First-principles data

PBE+D3(BJ) gives a sheet of MoSTe (P-3m1) (2 layers) an E_vac − E_CBM of 5.00 eV.